Relaxed structures from a DFT study of Si on Hf's site near the interface of amorphous HfO2 on amorphous InGaZn4O7

They can include metastable forms and reference structures, such as a clean host or a free molecule. Learned potentials proposed many of the starting structures, and made any amorphous part.

A periodic cell (Ga22Hf79In22O314SiZn88, charge +1, net moment 1 μB), relaxed in HSE06:
526
Lattice="11 11 0 -11 11 0 0 0 26.5684" pbc="T T T"
O 4.389 8.614 0.107
O -6.65 8.619 0.168
O -0.111 18.122 0.531
O 2.951 6.49 0.63
O -0.051 7.11 0.579
O 2.893 17.494 0.693
In 1.515 2.507 0.844
O -4.254 8.963 0.923
O 6.769 8.975 0.892
O -1.3 9.488 0.888
In 1.486 13.494 0.851
O -1.288 20.521 0.856
Zn 0.155 10.776 1.044
Zn 0.185 21.789 1.038
Zn -3.675 7.098 1.131
Zn -3.669 18.107 1.07
O -4.855 5.541 1.334
O -4.835 16.547 1.29
O 1.338 4.472 1.447
Zn 2.857 8.373 1.409
Zn -5.087 12.784 1.422
Zn 5.887 12.777 1.404
Zn -8.17 8.38 1.494
O 1.853 9.959 1.511
O -5.85 10.976 1.545
O 5.139 10.967 1.499
O 1.271 15.451 1.479
In -3.031 10.499 1.57
In 7.98 10.512 1.552
O -9.179 9.959 1.652
Zn 4.42 6.032 1.943
O -0.105 1.598 2.003
O -0.112 12.562 2.019
Zn 4.406 17.047 1.982
Zn -0.83 7.925 2.207
Zn -7.679 11.056 2.212
Zn 3.313 11.053 2.187
Zn -0.831 18.954 2.165
O -3.164 12.417 2.299
O 7.839 12.428 2.269
Zn -5.47 9.137 2.525
Zn 5.533 9.163 2.48
O -8.351 12.873 2.473
O 2.642 12.865 2.476
O -5.556 14.216 2.61
O 5.438 14.189 2.616
O -2.071 15.111 2.632
Ga -1.679 2.36 2.742
O -2.098 4.12 2.689
Zn -4.077 4.364 2.711
Ga -1.674 13.349 2.741
Zn -4.05 15.373 2.651
O -2.564 18.229 2.747
O -2.567 7.232 2.792
O 4.234 7.816 2.846
O -6.776 7.805 2.907
Zn 1.496 5.164 3.198
Zn 1.497 16.164 3.214
O 3.479 5.419 3.592
O -3.943 9.937 3.573
O 7.048 9.954 3.567
O 3.472 16.405 3.62
O 0.134 17.509 3.642
Zn 0.999 1.841 3.716
O 0.135 6.481 3.682
Zn 1.007 12.844 3.725
In -7.236 14.21 3.728
In 3.761 14.201 3.738
O -0.708 9.148 3.913
O -0.75 20.165 3.922
O 4.001 10.579 4.037
In -1.946 5.696 4.129
O -6.999 10.569 4.057
In -1.908 16.679 4.073
Zn 8.203 8.62 4.347
O 1.754 3.523 4.429
Zn -2.768 8.679 4.45
Zn -5.191 11.197 4.412
Zn 5.795 11.236 4.411
O 1.756 14.518 4.434
O -1.031 1.875 4.485
O -1.01 12.876 4.481
O -3.894 4.871 4.639
Ga 3.643 7.061 4.558
O 2.213 8.356 4.601
O -3.851 15.856 4.577
Ga 3.625 18.025 4.63
O 2.192 19.333 4.617
Zn -0.821 10.937 4.679
Zn 10.122 10.939 4.719
Ga 0.43 7.935 4.781
Ga 0.402 18.948 4.766
O -5.961 13.046 5.03
O -9.718 11.297 5.106
O 1.293 11.293 5.111
O 5.026 13.076 5.07
Ga -8.268 10.014 5.184
Ga 2.758 10.029 5.204
Zn -4.599 14.337 5.414
Zn 6.379 14.364 5.515
O -2.677 18.174 5.622
O -2.698 7.185 5.677
O -5.946 7.366 5.733
O 5.082 7.385 5.657
O -0.909 15.936 5.821
Zn 1.054 4.673 5.892
O -0.946 4.946 5.871
Zn 1.083 15.649 5.912
O -2.085 10.418 6.045
Zn -4.434 17.137 5.997
Zn -1.427 3.045 6.09
Zn -4.455 6.141 6.096
Zn -1.399 14.045 6.074
O 2.382 6.089 6.223
O 8.929 10.462 6.159
O 2.398 17.061 6.262
O -4.946 10.809 6.417
O 6.026 10.867 6.404
O 0.106 7.942 6.585
O 0.099 18.931 6.578
Ga 1.205 1.328 6.661
Zn 5.404 8.984 6.7
Zn -6.298 12.251 6.749
Ga 1.216 12.303 6.684
O -3.201 13.411 6.702
Zn -5.681 8.954 6.822
Zn 4.687 12.334 6.813
O 7.781 13.425 6.777
O -5.584 15.52 6.812
O 0.469 2.967 6.915
O -7.72 9.494 6.907
O 3.325 9.476 6.915
Ga -3.276 11.503 6.943
O 0.487 13.951 6.929
O 5.379 15.486 6.925
Ga 7.693 11.519 6.984
In -1.515 6.548 7.323
Zn -0.853 9.579 7.318
In -1.478 17.536 7.264
Zn 3.755 5.299 7.354
O -8.12 12.116 7.418
O 2.88 12.084 7.433
Zn -0.808 20.559 7.362
Zn 2.033 7.676 7.509
Zn 3.734 16.297 7.489
Zn 2.021 18.651 7.558
O 0.168 0.267 7.752
O 0.203 11.211 7.768
O -3.279 16.487 7.904
O -3.357 5.533 7.994
O 6.401 8.337 8.298
In -4.367 14.646 8.329
O -4.724 8.333 8.426
O -5.674 13 8.433
Ga -8.346 10.445 8.494
Ga 2.716 10.432 8.539
In 6.601 14.663 8.46
O 5.238 13.031 8.573
Zn 0.683 3.889 8.687
O -0.261 5.589 8.745
O -1.637 8.372 8.69
O -2.948 11.231 8.71
Zn 0.677 14.853 8.72
O -0.28 16.55 8.704
O 2.66 4.13 8.761
O 3.572 6.878 8.75
O 7.68 11.264 8.799
O 3.514 17.865 8.792
O -1.612 19.39 8.753
O 1.572 9.01 8.927
O 1.478 20.064 8.886
O 2.634 15.119 8.965
Zn -7.656 13.353 9.121
Zn 3.349 13.332 9.314
Zn 4.687 8.338 9.352
Ga 0.242 0.944 9.469
Ga 0.364 11.868 9.493
In -4.164 17.453 9.476
In -4.253 6.496 9.604
Zn 5.78 11.527 9.64
Zn -6.44 8.304 9.68
In -3.351 9.383 9.747
O -6.846 10.224 9.653
O 4.266 10.208 9.664
O -0.244 2.633 9.845
In 7.727 9.361 9.824
Zn -5.456 11.697 9.824
O -8.951 11.806 9.845
O -0.235 13.534 9.82
O 2.162 11.75 9.894
O -5.568 15.92 9.932
O 5.384 15.931 10.088
In -0.122 8.829 10.162
In 3.382 5.479 10.287
Zn -2.718 12.402 10.274
O -3.582 14.166 10.315
In -0.105 19.957 10.262
O 10.092 10.898 10.394
O 7.37 14.108 10.429
In 3.332 16.544 10.444
Ga -0.677 16.926 10.428
Ga -0.678 5.885 10.48
O -0.59 10.778 10.536
Zn 8.232 12.332 10.539
O -2.538 6.095 10.83
O 6.178 7.952 10.758
O -2.527 17.14 10.838
O -4.8 8.034 10.944
O -6.777 13.019 10.904
O -4.095 11.026 10.99
O 0.496 7.145 11.143
O 0.511 18.157 11.051
O 6.88 10.962 11.18
O 4.094 13.09 11.193
Zn -5.37 14.399 11.287
O -2.104 8.885 11.427
Zn 5.592 14.39 11.422
In -7.734 10.988 11.529
O -2.044 19.882 11.524
Zn -2.574 4.282 11.641
O -7.279 7.328 11.614
Zn -2.53 15.292 11.558
In 3.549 10.935 11.68
O -0.502 15.564 11.683
Zn -0.195 2.668 11.799
O -0.541 4.583 11.777
Zn -0.216 13.624 11.772
O 2.468 4.506 11.872
O 3.764 6.905 11.959
O -9.482 9.928 11.982
O -1.925 12.603 12.12
Zn 2.01 19.068 12.082
Zn 2.103 7.942 12.187
O 1.853 9.835 12.17
Zn -1.625 10.618 12.172
O 2.447 15.707 12.166
Zn 9.47 10.609 12.299
O 9.148 12.592 12.332
Zn -8.182 13.686 12.333
Zn -2.809 7.387 12.424
Ga 5.283 7.896 12.363
Zn 2.725 13.693 12.457
Zn -2.653 18.351 12.524
Ga -5.851 8.033 12.602
O -6.299 9.86 12.64
O 4.816 9.579 12.748
Zn -4.592 10.804 12.843
Zn 0.679 16.476 13.022
O 1.067 2.011 13.072
Zn 6.365 10.752 13.105
O 0.989 12.856 13.072
O -5.833 15.05 13.067
Zn 0.235 5.647 13.231
O 5.209 15.048 13.24
Zn 3.552 5.269 13.306
O -4.491 7.056 13.445
O -7.363 12.143 13.364
O -2.833 4.09 13.525
O 6.499 7.111 13.51
Zn 0.958 10.887 13.502
O -2.811 15.116 13.468
O 3.876 11.812 13.628
O -4.515 12.648 13.566
Ga -2.794 13.284 13.64
O 1.462 18.201 13.703
O -1.535 6.649 13.773
O 1.351 7.278 13.824
O -0.815 10.004 13.845
Zn -9.913 10.997 13.765
Zn 3.526 15.967 13.833
O -1.379 17.678 13.841
O 6.611 12.605 13.869
Ga 8.325 13.306 13.874
Zn -4.402 5.122 14.043
O -0.711 21.054 13.959
Zn -4.505 16.063 14.055
Zn -0.413 8.161 14.198
O -3.864 9.662 14.275
Zn -0.233 19.164 14.326
O 7.392 9.646 14.379
O 2.993 14.11 14.41
O -6.464 8.216 14.637
Zn -6.88 10.335 14.612
Hf -6.16 13.289 14.569
O 0.133 15.279 14.603
O 3.041 3.346 14.721
Hf 4.891 13.312 14.716
O -0.087 4.413 14.813
O -8.759 9.854 14.912
O -1.882 12.416 14.921
Hf 1.14 2.813 15.054
O 3.282 5.914 15.061
Hf 1.117 13.62 15.122
O -1.619 1.635 15.229
Zn 3.64 10.568 15.156
Hf -2.299 10.387 15.338
Hf -1.559 16.269 15.318
O 1.591 11.192 15.38
Hf 2.588 18.786 15.353
Hf -4.482 7.915 15.522
Hf 6.909 7.925 15.546
Hf 8.933 10.439 15.513
O 3.083 16.822 15.494
O -3.517 16.925 15.55
Hf -1.593 5.601 15.608
O -3.673 6.025 15.67
O -9.987 11.984 15.68
Hf 2.138 7.47 15.795
O 3.693 8.751 15.823
O -5.641 14.9 15.828
O 0.027 7.138 15.944
O -6.161 11.762 15.911
O 5.17 14.908 16.041
O -2.445 8.44 16.081
O 0.682 18.936 16.097
O -2.27 19.367 16.142
O 4.777 11.925 16.187
O -2.685 14.795 16.158
O -2.693 3.98 16.328
O -0.122 13.052 16.548
Hf 3.506 4.655 16.621
O -0.679 10.296 16.63
O -3.381 11.491 16.648
O 7.661 11.549 16.644
Si 0.945 10.584 16.81
O 2.058 14.291 16.828
O -0.612 21.052 16.816
O 1.821 3.512 16.9
O 5.664 6.685 16.855
Hf -9.58 10.381 16.95
O -5.64 6.62 17.026
O 1.365 9.013 16.999
O -5.14 9.169 16.982
O 6.108 9.207 16.953
O -8.045 8.836 17.104
Hf -2.118 13.121 17.052
O -1.125 17.017 17.095
Hf -2.204 2.248 17.233
Hf 3.416 15.752 17.217
Hf -4.292 15.773 17.317
Hf -4.411 4.781 17.398
O 2.987 6.588 17.472
O -1.515 6.183 17.557
Hf -0.85 8.139 17.553
Hf -0.66 18.975 17.6
Hf -5.145 11.126 17.676
Hf 5.907 11.176 17.683
Hf 4.602 8.046 17.813
O 1.498 11.559 17.956
O -0.773 3.636 18.162
Hf -6.554 8.004 18.172
O -9.072 11.851 18.156
O -3.679 13.933 18.27
O 7.215 13.855 18.308
O -0.801 14.588 18.336
O -6.222 15.414 18.255
O -0.904 1.139 18.376
Hf 0.833 13.41 18.431
O 2.965 17.343 18.408
O 4.878 15.283 18.541
Hf 0.879 2.472 18.591
O -1.108 12.082 18.645
O 4.514 9.966 18.697
O -3.333 16.924 18.72
O 0.702 20.244 18.678
O -2.542 8.588 18.848
O -6.37 9.995 18.934
O -2.12 19.698 18.934
O -3.579 5.803 19.005
O -0.219 9.449 18.982
O -3.711 11.212 19.124
O 7.369 11.226 19.129
O -5.929 12.632 19.133
O 5.059 12.527 19.219
O 2.259 14.896 19.208
O 0.157 17.707 19.228
O 0.393 6.953 19.334
Hf -1.477 16.201 19.27
O 2.173 3.965 19.392
Hf -1.635 5.149 19.355
O 5.525 7.529 19.649
Hf 9.269 10.681 19.59
Hf -1.873 10.45 19.736
O -5.538 7.497 19.873
Hf -6.849 14.415 19.954
Hf 4.104 14.268 20.126
Hf 1.766 16.734 20.142
Hf 7.605 7.74 20.206
Hf -3.845 13.094 20.224
Hf -3.509 7.612 20.267
Hf 7.083 12.991 20.333
O -2.494 3.639 20.438
Hf 1.605 5.675 20.366
Hf 0.959 8.825 20.436
Hf 4.252 10.946 20.449
O 2.286 10.359 20.512
Hf -6.654 11.141 20.526
O 0.605 13.059 20.497
O -2.462 14.764 20.512
O 0.491 2.157 20.57
Hf 1.158 20.01 20.572
O 2.609 7.533 20.714
O -8.618 10.568 20.663
O -2.05 12.241 20.728
O -0.124 15.74 20.835
O 2.651 18.622 20.76
O -0.232 4.78 20.873
O 8.861 12.156 20.897
O -2.084 6.482 21.011
O -5.158 14.507 21.024
O -2.102 17.496 20.962
O -0.232 21.433 21.04
O 3.274 12.651 21.124
O -7.677 12.89 21.07
O 3.55 5.102 21.223
O -0.21 10.39 21.225
O 5.807 14.414 21.158
O 3.484 15.991 21.229
O 8.249 9.548 21.262
O -2.732 9.523 21.358
O 6.015 11.543 21.439
O -4.901 11.637 21.453
Hf 4.613 7.32 21.552
Hf -1 13.821 21.562
Hf -1.155 2.773 21.674
Hf -6.393 7.469 21.734
O 4.651 9.414 21.738
Hf 1.491 11.77 21.827
O -6.357 9.545 21.863
Hf -9.413 12.026 21.866
O -0.05 7.952 22.095
O 6.624 7.974 22.065
O -0.092 19.005 22.058
O -4.39 8.043 22.195
O 1.339 5.855 22.435
O 1.348 16.952 22.357
Hf -0.876 16.944 22.505
O -5.3 5.919 22.645
O 5.71 5.876 22.6
Hf -0.929 5.985 22.638
Hf 6.511 10.028 22.641
Hf -4.519 10.114 22.727
O -3.202 13.489 22.685
O 7.799 13.565 22.717
Hf 9.814 9.853 22.826
O 1.706 3.173 22.936
O -9.429 9.687 22.935
Hf -1.178 9.803 22.93
O -0.218 12.261 22.946
Hf -4.46 15.066 22.923
O -0.176 1.225 22.996
O 1.621 9.703 23.012
O 1.675 14.257 22.957
Hf 6.453 15.092 23.007
Hf 2.954 4.615 23.165
O -0.762 14.977 23.239
Hf 2.869 15.691 23.175
O -0.764 3.98 23.291
O 3.584 7.295 23.333
Hf 1.573 7.701 23.447
O -2.796 16.485 23.421
O 3.517 18.305 23.419
O -2.821 5.474 23.493
O 8.205 10.875 23.536
Hf 1.469 18.706 23.484
O -2.771 10.833 23.612
O -6.381 14.46 23.62
O -2.12 8.111 23.75
O -8.495 11.94 23.707
O 4.551 14.514 23.661
O -2.213 19.249 23.728
O 2.315 11.998 23.772
Hf 7.037 7.085 24.022
Hf -3.977 7.104 24.109
O -5.312 11.593 24.248
O 5.675 11.63 24.245
O 5.997 8.908 24.442
Hf 0.437 2.531 24.55
O -0.018 6.721 24.539
O -4.97 8.922 24.524
Hf 0.477 13.491 24.504
O -0.112 17.738 24.479
Hf 7.689 12.49 24.645
Hf -3.267 12.511 24.659
O -0.263 20.67 24.692
O -0.268 9.663 24.778
O 2.482 5.653 24.853
Hf -9.183 10.452 24.902
Hf -6.938 12.868 24.869
Hf 4.006 12.887 24.854
Zn -1.915 15.146 24.92
O 2.378 16.709 24.891
Zn -1.959 4.127 24.984
Hf 1.813 10.432 24.983
O -3.851 14.575 24.954
O 7.101 14.564 25
O -1.498 13.089 25.149
O -1.53 2.104 25.157
O 5.579 6.115 25.218
O -5.467 6.135 25.27
O 2.133 8.404 25.267
O 2.114 19.466 25.282
Hf 3.908 7.168 25.441
O 2.349 2.914 25.543
Hf -7.166 7.173 25.516
O 2.34 13.934 25.579
Hf -1.208 19.11 25.625
Hf -1.162 8.069 25.692
O 3.625 11.02 25.746
O -0.077 4.136 25.796
O -7.385 11.028 25.788
O -0.083 15.125 25.76
O -2.85 7.023 25.921
O -2.866 18.022 25.855
O 0.812 0.88 26.006
Hf 5.527 10.187 26.042
O 0.801 11.879 26.045
Hf -5.486 10.183 26.105
Zn -5.112 15.406 26.238
O -3.772 11.405 26.335
O 7.239 11.389 26.311
Zn 5.834 15.402 26.287
Hf 1.098 5.654 26.398
O -5.927 13.617 26.399
O 5.018 13.609 26.4
Hf 1.029 16.63 26.438
